Simulation summary

monoclinic IBr (iodine(I) bromide) (No. 14) | HSE06+D3(BJ) (remark: doubtful: it relaxed to a cell whose proportions differ from the given one's by over 8%; without LO-TO splitting) | highest phonon wavenumber at q = 0 (without LO–TO splitting): 244 cm^-1
tetragonal Pd2PtMg (No. 123), +2% (001) biaxial strain | HSE12s (remark: without LO-TO splitting) | highest phonon wavenumber at q = 0 (without LO–TO splitting): 252 cm^-1